Computed values

Task: estimate the PBE0-D3(BJ) result for the gas-phase reaction Sc(N(CH3)2)3 → Sc(N(CH3)2)2 + N(CH3)2 (remark: not checked against measurements).
Answer: heat of reaction, ΔH, at 298 K 346.4 kJ mol⁻¹ and reaction entropy change, ΔSr, at 298 K and 1 bar 193 J/(mol K)

Q: What does PW6B95-D3(BJ)//ωB97X-D3(BJ) give for the addition reaction OsO4 + H2O → OsO3(OH)2 in the gas phase (remark: not checked against measurements)?
A: The reaction enthalpy ΔHr (298 K) is 74.0 kJ mol⁻¹.

Q: What does r2SCAN-D4//ωB97X-D3(BJ) give for the gas-phase reaction CH3CH2OH + Si(NH2)(OSiH3)3 → NH3 + Si(OSiH3)3(OCH2CH3) (second reactant: a molecular model of an amino group on oxide; surface modeled: silicon oxynitride) (remark: not checked against measurements)?
A: The reaction enthalpy ΔHr (298 K) is -51.5 kJ mol⁻¹.

Task: estimate the r2SCAN-D4//PBE0-D3(BJ) result for the gas-phase reaction In(NEtMe)3 → InH(NEtMe)2 + MeN=CHMe (remark: not checked against measurements).
Answer: ΔrH(298 K) 67.3 kJ mol⁻¹